{"formula": "alpha-quartz SiO2", "sg": "P3221, trigonal", "case": "carbon–nitrogen defect pair (C(Si)–N(O)), charge -1, C1 symmetry, local vibrational mode: the 4th highest of 4, mostly of atoms other than the defect's N and C, in a phonon gap", "xc": "DFT-r2SCAN", "remark": "its lab check passed, but had no case like this; the structure may be metastable in r2SCAN", "harmonic vibrational wavenumber [cm-1]": 955, "harmonic vibrational wavenumber after ¹²C → ¹³C isotopic substitution of the defect's C [cm-1]": 953}
{"formula": "monoclinic HfO2", "sg": "P21/c", "case": "Au on Hf's site, net spin 1 μB at charge +2 and 0 μB at charge +1", "xc": "HISS", "remark": "such values missed their lab check", "vertical emission energy for radiative electron capture at charge state +2 [eV]": 4.48}